DFT-r2SCAN predicts that cobalt(II) telluride [P6_3/mmc] (same cell size and shape as CrTe) has an average nearest-neighbor distance ⟨d_NN⟩ of 2.875 Å and a mean distance between the cobalt site and the 8 closest atoms of 2.962 Å.
DFT-HSE06 gives K2ZnPbO4 [P2/m] (same cell size and shape as K2CdPbO4) an average nearest-neighbor distance ⟨d_NN⟩ of 2.344 Å and a mean distance between the zinc site and the 6 closest atoms of 2.274 Å.
DFT-HSE06 predicts that delafossite silver gallium oxide [R-3m] (+3% [11-20]/[0001] shear strain) has an average nearest-neighbor distance ⟨d_NN⟩ of 2.021 Å, a shortest center-to-vertex distance in the Ga coordination polyhedron of 1.996 Å and a longest Ga–X distance (X = first-shell neighbor) of 1.999 Å.
DFT-r2SCAN predicts that Sc2SbSe [P4/mmm] (same cell size and shape as In2SbSe) has an average nearest-neighbor distance ⟨d_NN⟩ of 2.960 Å and a mean distance between the scandium site and the 6 closest atoms of 2.982 Å.
DFT-r2SCAN gives BaSrZnAs2 [Cmc21] (on the lattice of BaSrZnP2) an average nearest-neighbor distance ⟨d_NN⟩ of 2.774 Å and an average As-site bond length (first coordination sphere) of 2.932 Å.
DFT-PBEsol gives CaAg2GaGe [I4mm] (same cell size and shape as SrAg2GaGe) an average nearest-neighbor distance ⟨d_NN⟩ of 2.714 Å and a mean distance between the calcium site and the 16 closest atoms of 3.418 Å.
DFT-r2SCAN predicts that Lu3C2 [P-3m1] (same cell size and shape as Y3C2) has an average nearest-neighbor distance ⟨d_NN⟩ of 2.402 Å and an average Lu-site bond length (first coordination sphere) of 2.479 Å.
DFT-r2SCAN gives nickel germanide [P4/nmm] ((110)-plane biaxial strain: -4.5%, cell clamped out of plane) an average nearest-neighbor distance ⟨d_NN⟩ of 2.238 Å, a shortest center-to-vertex distance in the Ni coordination polyhedron of 2.238 Å and a longest Ni–X distance (X = first-shell neighbor) of 2.717 Å.
DFT-r2SCAN gives Mg2Cd3S4Te [R3m] (same cell size and shape as Mg2Zn3S4Te) an average nearest-neighbor distance ⟨d_NN⟩ of 2.415 Å and a mean distance between the cadmium site and the 4 closest atoms of 2.436 Å.
DFT-r2SCAN predicts that hexagonal zinc telluride [P6_3mc] (+1.8% [1-100]/[11-20] shear strain) has an average nearest-neighbor distance ⟨d_NN⟩ of 2.641 Å, a shortest center-to-vertex distance in the Zn coordination polyhedron of 2.641 Å and a longest Zn–X distance (X = first-shell neighbor) of 2.652 Å.
r2SCAN+D3(BJ) gives TiSn3S6Te2 [P3m1] (-4.5% uniaxial strain along [11-20], other dimensions held) an average nearest-neighbor distance ⟨d_NN⟩ of 2.564 Å, a shortest center-to-vertex distance in the Te coordination polyhedron of 2.782 Å and a longest Te–X distance (X = first-shell neighbor) of 2.883 Å.
DFT-r2SCAN predicts that TaMoZn4 [F-43m] (same cell size and shape as ZrMoZn4) has an average nearest-neighbor distance ⟨d_NN⟩ of 2.651 Å and a mean distance between the tantalum site and the 16 closest atoms of 2.978 Å.
DFT-HSE06 predicts that Cd4SSeTe2 [P-42m] (+4.5% [001]/[100] shear strain) has an average nearest-neighbor distance ⟨d_NN⟩ of 2.658 Å, a shortest center-to-vertex distance in the Se coordination polyhedron of 2.686 Å and a longest Se–X distance (X = first-shell neighbor) of 2.691 Å.
DFT-HSE06 predicts that Cd3Zn2STe4 [Cm] (-3.6% biaxial strain in the (010) plane, other dimensions held) has an average nearest-neighbor distance ⟨d_NN⟩ of 2.556 Å, a shortest center-to-vertex distance in the Te coordination polyhedron of 2.597 Å and a longest Te–X distance (X = first-shell neighbor) of 2.775 Å.
DFT-r2SCAN predicts that CuPt-type InAlP2 ((0001)-plane biaxial strain: -3%, cell clamped out of plane) has an average nearest-neighbor distance ⟨d_NN⟩ of 2.369 Å, a shortest center-to-vertex distance in the P coordination polyhedron of 2.324 Å and a longest P–X distance (X = first-shell neighbor) of 2.518 Å.
DFT-r2SCAN gives Mg4LiAg2 [R-3m] (same cell size and shape as Mg4PdAg2) an average nearest-neighbor distance ⟨d_NN⟩ of 2.753 Å and a mean distance between the lithium site and the 14 closest atoms of 2.990 Å.
DFT-PBEsol gives AlNiP [P-6m2] (on the lattice of MgNiP) an average nearest-neighbor distance ⟨d_NN⟩ of 2.375 Å and a mean distance between the aluminum site and the 12 closest atoms of 2.813 Å.
DFT-PBEsol gives Ba2As [I4/mmm] ((100)-plane biaxial strain: +3%, cell clamped out of plane) an average nearest-neighbor distance ⟨d_NN⟩ of 3.413 Å, a shortest center-to-vertex distance in the Ba coordination polyhedron of 3.386 Å and a longest Ba–X distance (X = first-shell neighbor) of 3.648 Å.
DFT-r2SCAN gives MgCu2Cd [Fm-3m] (same cell size and shape as MgCu2In) an average nearest-neighbor distance ⟨d_NN⟩ of 2.727 Å and a mean distance between the cadmium site and the 8 closest atoms of 2.727 Å.
DFT-r2SCAN predicts that Cd3HgSe4 [R3m] (same cell size and shape as Cd3HgS4) has an average nearest-neighbor distance ⟨d_NN⟩ of 2.548 Å and a mean distance between the selenium site and the 4 closest atoms of 2.551 Å.
DFT-r2SCAN predicts that ZrO2 [P42/nmc] (+3% shear strain between [100] and [001]) has an average nearest-neighbor distance ⟨d_NN⟩ of 2.073 Å, a shortest center-to-vertex distance in the O coordination polyhedron of 2.072 Å and a longest O–X distance (X = first-shell neighbor) of 2.080 Å.
DFT-r2SCAN predicts that MgGa2GeN4 [I-42m] (same cell size and shape as MgGa2SnN4) has an average nearest-neighbor distance ⟨d_NN⟩ of 1.966 Å and a mean distance between the germanium site and the 4 closest atoms of 1.916 Å.
r2SCAN+D3(BJ) gives 3R-niobium diselenide ((0001)-plane biaxial strain: +1%, cell clamped out of plane) an average nearest-neighbor distance ⟨d_NN⟩ of 2.606 Å, a shortest center-to-vertex distance in the Nb coordination polyhedron of 2.604 Å and a longest Nb–X distance (X = first-shell neighbor) of 2.609 Å.
DFT-r2SCAN gives bromellite (beryllium oxide) (ε = +3.6% along [1-100], all other strain components zero) an average nearest-neighbor distance ⟨d_NN⟩ of 1.659 Å, a shortest center-to-vertex distance in the O coordination polyhedron of 1.659 Å and a longest O–X distance (X = first-shell neighbor) of 1.687 Å.
DFT-r2SCAN gives TiSi3C4 [Pmm2] ((001)-plane biaxial strain: +1%, cell clamped out of plane) an average nearest-neighbor distance ⟨d_NN⟩ of 1.916 Å, a shortest center-to-vertex distance in the Ti coordination polyhedron of 2.019 Å and a longest Ti–X distance (X = first-shell neighbor) of 2.049 Å.
DFT-HSE06 predicts that LiCdPTe4 [I-4] (ε = -2.4% along [110], all other strain components zero) has an average nearest-neighbor distance ⟨d_NN⟩ of 2.546 Å, a shortest center-to-vertex distance in the Cd coordination polyhedron of 2.826 Å and a longest Cd–X distance (X = first-shell neighbor) of 2.831 Å.
DFT-r2SCAN predicts that Y3TiO [Pm-3m] (same cell size and shape as Y3ZrO) has an average nearest-neighbor distance ⟨d_NN⟩ of 2.622 Å and a mean distance between the titanium site and the 12 closest atoms of 3.425 Å.
DFT-r2SCAN predicts that In3AlAs4 [P3m1] (same cell size and shape as In3AlP4) has an average nearest-neighbor distance ⟨d_NN⟩ of 2.487 Å and a mean distance between the arsenic site and the 4 closest atoms of 2.513 Å.
r2SCAN+D3(BJ) predicts that Ti2Sn3S4Se6 [P3m1] (same cell size and shape as Hf2Sn3S4Se6) has an average nearest-neighbor distance ⟨d_NN⟩ of 2.608 Å and a mean distance between the titanium site and the 6 closest atoms of 2.548 Å.
DFT-r2SCAN predicts that AuSi [Pnma] (on the lattice of AuAl) has an average nearest-neighbor distance ⟨d_NN⟩ of 2.504 Å and a mean distance between the silicon site and the 8 closest atoms of 2.714 Å.
DFT-PBEsol gives CdTi2Mo [P4/mmm] (same cell size and shape as MgTi2Mo) an average nearest-neighbor distance ⟨d_NN⟩ of 2.755 Å and a mean distance between the cadmium site and the 14 closest atoms of 3.097 Å.
DFT-r2SCAN gives MoNi2Al [P4/mmm] (+4.5% [110]/[001] shear strain) an average nearest-neighbor distance ⟨d_NN⟩ of 2.450 Å, a shortest center-to-vertex distance in the Ni coordination polyhedron of 2.403 Å and a longest Ni–X distance (X = first-shell neighbor) of 2.717 Å.